DFT results

| Formula | Symmetry | Theory | Enthalpy of formation [eV per atom] |
|---|---|---|---|
| orthorhombic ordered Hf0.5Ti0.5VGe | Cmcm | PET-OMAD-S (machine-learned potential) | -0.63 |